First-principles data

At the PBEsol level, tetragonal ordered ZnSe0.375S0.125Te0.5 (No. 119) shows a hole mass (harmonic mean over directions) of 0.193 m_e and an energy of mixing from Zn2SeTe and Zn2STe in the P-4m2 structure of 1.690 meV/atom. According to r2SCAN+D3(BJ), a nanosheet of hexagonal ordered GaTe0.5Se0.5 (No. 186) (layer count 3) has a hole mass (harmonic mean over directions) of 2.251 m_e. At the vdW-DF-cx level, orthorhombic ordered Ba0.5Sr0.5Hf0.5Ti0.5O3 (No. 47) shows a hole mass (harmonic mean over directions) of 1.213 m_e. At the LDA level, SnSi2C3 (Imm2) (remark: doubtful) shows a hole mass (harmonic mean over directions) of 0.502 m_e. At the r2SCAN level, monoclinic ordered Li2CdSn0.5Ge0.5S4 (No. 6) shows a hole mass (harmonic mean over directions) of 0.816 m_e. According to PBE, rhombohedral ordered Na0.5Li0.5Ta0.25Nb0.75O3 (No. 146) has a hole mass (harmonic mean over directions) of 2.442 m_e. According to rev-vdW-DF2, a nanosheet of monoclinic ordered MoS1.5Se0.5 (No. 11) (layer count 3) has a hole mass (harmonic mean over directions) of 0.921 m_e. According to GLLB-SC, monoclinic ordered GaTe0.25Se0.5S0.25 (No. 10) has a hole mass (harmonic mean over directions) of 0.292 m_e.